Computed values

compound & symmetry & system & theory & remark & electron affinity [eV] \\
\hline
(311) half-Heusler PtDySb surface & - & Pt termination above Sb, from the bulk band edges & DFT-r2SCAN & 4f levels left out & 4.05 \\
(010) In₂Se₅ surface & No. 9 & Se termination above Se and Se, from the bulk band edges & DFT-HSE06 & - & 3.83 \\